{"formula": "GaAuSc₂", "sg": "Fm3̄m", "xc": "r2SCAN", "mean net atomic charge of Sc from Bader analysis [e]": 1.56, "mean net atomic charge of Au from Bader analysis [e]": -1.87, "mean net atomic charge of Ga from Bader analysis [e]": -1.25}
{"formula": "Ba3ZnP3", "sg": "Cmce", "xc": "r2SCAN+rVV10", "mean net atomic charge of Ba from Bader analysis [e]": 1.32, "mean net atomic charge of Zn from Bader analysis [e]": 0.45, "mean net atomic charge of P from Bader analysis [e]": -1.47}
{"formula": "PdMnNb₂", "sg": "P4/mmm", "xc": "r2SCAN", "mean net atomic charge of Nb from Bader analysis [e]": 0.56, "mean net atomic charge of Mn from Bader analysis [e]": -0.20, "mean net atomic charge of Pd from Bader analysis [e]": -0.91}
{"formula": "Zn₅AgPd₄", "sg": "P4/mmm", "xc": "r2SCAN", "mean net atomic charge of Pd from Bader analysis [e]": -0.48, "mean net atomic charge of Ag from Bader analysis [e]": -0.25, "mean net atomic charge of Zn from Bader analysis [e]": 0.43}
{"formula": "In₂Ba₃O₅F₂", "sg": "I4/mmm", "xc": "r2SCAN", "mean net atomic charge of Ba from Bader analysis [e]": 1.59, "mean net atomic charge of In from Bader analysis [e]": 1.94, "mean net atomic charge of O from Bader analysis [e]": -1.38, "mean net atomic charge of F from Bader analysis [e]": -0.87}
{"formula": "NaRbSeO₃", "sg": "P3̄m1", "xc": "r2SCAN", "mean net atomic charge of Rb from Bader analysis [e]": 0.84, "mean net atomic charge of Na from Bader analysis [e]": 0.90, "mean net atomic charge of Se from Bader analysis [e]": 1.94, "mean net atomic charge of O from Bader analysis [e]": -1.23}
{"formula": "C11H9N3", "sg": "P-1", "xc": "r2SCAN+rVV10", "mean net atomic charge of C from Bader analysis [e]": 0.29, "mean net atomic charge of H from Bader analysis [e]": 0.07, "mean net atomic charge of N from Bader analysis [e]": -1.29}
{"formula": "In₃Cu₂RhMg₃", "sg": "P6̄2m", "xc": "r2SCAN", "mean net atomic charge of Mg from Bader analysis [e]": 1.55, "mean net atomic charge of Rh from Bader analysis [e]": -2.22, "mean net atomic charge of Cu from Bader analysis [e]": -0.71, "mean net atomic charge of In from Bader analysis [e]": -0.34}